According to hybrid DFT (HSE06), MgMn3Se3Te (P3m1) (remark: not the ground state) has a maximum atom-resolved spin moment of 4.636 μ_B. According to hybrid DFT (HSE06), tetragonal tantalum phosphide (TaP) (I4_1md) (+1.6% biaxial strain parallel to (001), zero out-of-plane strain) has an E_strain of 13.43 meV atom⁻¹ and an average in-plane normal stress (+ tensile, − compressive) of 8.339 GPa. According to PET-OMAD-S (machine-learned potential), orthorhombic SnTa5 (Cmmm) has a G_Hill of 63.52 GPa, a modulus of elasticity (Hill average) of 170.4 GPa, a Hill-averaged Poisson ratio of 0.341, an aggregate compressional wave velocity VP of 4.097 km s⁻¹, a shear sound speed (polycrystalline) of 2.013 km s⁻¹ and a θD from elastic constants of 256.4 K. At the hybrid DFT (HSE06) level, tetragonal BiF2SbSr2Zn2 (P4mm) (remark: doubtful: the cell is unstable against strain in DFT) shows an elastic constant C44 of 8.67 GPa, a Hill-averaged Poisson ratio of 0.343, an aggregate compressional wave velocity VP of 3.320 km s⁻¹, a shear sound speed (polycrystalline) of 1.625 km s⁻¹ and a θD from elastic constants of 192.2 K. According to DFT-PBEsol, trigonal Ca2SnTe3 (P-3m1) (remark: doubtful: it relaxed to a cell whose proportions differ from the given one's by over 8%) has a V/N of 31.5 Å³/atom. At the DFT-PBEsol level, trigonal BeHMgP (P3m1) (remark: without LO-TO splitting) shows a maximum zone-center phonon frequency (no LO-TO splitting) of 1497 cm-1. At the optB86b-vdW level, trigonal C4Sn2TiV (P3m1) (in the unit cell of HfTiSn2C4) shows a DOS within ~0.2 eV of EF of 0.436 states/eV per atom. According to DFT-PBEsol, tetragonal Al3RhRu2 (P4/mmm) has a theoretical E_gap of 0.00 eV. According to DFT (LDA), Ca2MgSe3 (P-3m1) has a formation energy from the elements of -1.83 eV atom⁻¹. At the DFT-PBEsol level, monoclinic Hg2MgS3 (Cc) (ε = +3.6% along [010], all other strain components zero) shows an E_strain of 8.293 meV atom⁻¹ and a uniaxial stress (tension positive) of 2.992 GPa. According to DFT-PBEsol, Ag2ZnSe4 (I41/a) (on the lattice of Ag2CdSe4) (remark: without LO-TO splitting) has a maximum zone-center phonon frequency (no LO-TO splitting) of 227 cm-1. At the WC level, trigonal Hf2N4TaZr (P3m1) shows a theoretical E_gap of 0.00 eV.